DFT results

* Pmc21 AlGaN2(100) [wurtzite (11-20)] on I-4 ZnGa2S4(100), fit 2: r²SCAN+rVV10 work of separation 0.590 J/m², shortest distance across 1.91 Å, interface dipole -1.11 eV